- monoclinic hafnia (space group P2_1/c, No. 14), Pb_{Hf} center, spin magnetic moments of 0 and 1 μB in charge states 0 and -1, respectively: HSE06 (remark: one charge is never the lowest (negative U); such values missed their lab check) PL FWHM (0 K, electron capture, initial charge 0) 0.62 eV